Q: What does r²SCAN give for CaMgMn<sub>3</sub>O<sub>8</sub> in Cm, No. 8?
A: The net magnetic moment μ is 0.69 Bohr magnetons per atom.

Q: What does PBEsol give for CoMoSi4 in Cmmm?
A: The net magnetic moment μ is 0.08 Bohr magnetons per atom.

Task: estimate the PBEsol result for a (001) slab of CoAl<sub>5</sub> (approximately 13 Å thick, {111} in cubic notation, with iron replacing the outermost aluminum).
Answer: net magnetic moment μ 0.34 Bohr magnetons per atom

Q: What does AM05 give for a MnNiTe<sub>2</sub>(11-20) slab in R-3m, No. 166 (3.8 Å thick) (remark: doubtful)?
A: The net magnetic moment μ is 0.75 Bohr magnetons per atom.